Compound; System; Method; Remark; Thermochemical reaction threshold ΔE(0 K) [eV]
gas-phase dissociative ionization e⁻ + SiBr(OMe)3 → Si(OMe)3 + Br⁺ + 2 e⁻; -; r2SCAN-D4//ωB97X-D3(BJ); not checked against measurements; 16.13
the gas-phase dissociative ionization e⁻ + RuH(CO)3 → RuH(CO)2 + CO⁺ + 2 e⁻; -; B2GP-PLYP-D3(BJ)//ωB97X-D3(BJ); not checked against measurements; 15.73
gas-phase ion-pair formation e⁻ + CF3COF → CF3⁺ + FCO⁻ (much stretched) + e⁻; parent molecule: trifluoroacetyl fluoride; CCSD(T)//ωB97X-D3(BJ); not checked against measurements; 10.52
gas-phase dissociative electron attachment e⁻ + SiBr(OMe)3 → Si(OMe)3⁻ + Br; -; B2GP-PLYP-D3(BJ)//ωB97X-D3(BJ); not checked against measurements; 3.09
the gas-phase dissociative ionization e⁻ + CH3F → CH3 + F⁺ + 2 e⁻; -; B2GP-PLYP-D3(BJ)//ωB97X-D3(BJ); this method's mean absolute error is over its lab check's limit; 21.98
the gas-phase dissociative ionization e⁻ + Se(iPr)Cl → SeCl⁺ + iPr + 2 e⁻; -; PBE0-D3(BJ)//ωB97X-D3(BJ); not checked against measurements; 11.75
gas-phase ion-pair formation e⁻ + Si2Me6 → SiMe3⁺ + SiMe3⁻ + e⁻; -; B2GP-PLYP-D3(BJ)//ωB97X-D3(BJ); not checked against measurements; 8.77
the gas-phase dissociative ionization e⁻ + Si(O)HBr → SiOBr⁺ + H + 2 e⁻; -; PBE0-D3(BJ)//ωB97X-D3(BJ); not checked against measurements; 12.49
F-atom loss on electron ionization of gaseous MnOF2 (products: MnOF⁺ + F + 2 e⁻); -; ωB97M-V//ωB97X-D3(BJ); "not checked against measurements; spin-contaminated"; 14.38
gas-phase ion-pair formation e⁻ + Sn(iPr) → Sn⁻ + iPr⁺ + e⁻; -; CCSD(T)//ωB97X-D3(BJ); not checked against measurements; 8.06
electron-induced heterolytic cleavage SeCl(NH2) → Se(NH2)⁺ + Cl⁻ in the gas phase; -; B2GP-PLYP-D3(BJ)//ωB97X-D3(BJ); not checked against measurements; 7.53
the gas-phase dissociative ionization e⁻ + Ir(CO)(NO) → Ir(NO) + CO⁺ + 2 e⁻; -; CCSD(T)//ωB97X-D3(BJ); "not checked against measurements; some of this molecule's thresholds have a large triples correction"; 16.40
gas-phase electron-impact dissociative ionization TaF3 + e⁻ → F⁺ + TaF2 + 2e⁻; -; r2SCAN-D4//ωB97X-D3(BJ); "not checked against measurements; a ground state's spin is unsure"; 24.00
I-loss channel forming SiBr2I⁻ in DEA to gaseous SiBr2I2; -; B2GP-PLYP-D3(BJ)//ωB97X-D3(BJ); not checked against measurements; -0.20
the gas-phase ion-pair formation e⁻ + GeMeEt → GeEt⁺ + CH3⁻ + e⁻; -; B2GP-PLYP-D3(BJ)//ωB97X-D3(BJ); not checked against measurements; 9.56
SiH⁻ formation through loss of neutral OH in DEA to gaseous SiH(OH); -; CCSD(T)//ωB97X-D3(BJ); not checked against measurements; 3.88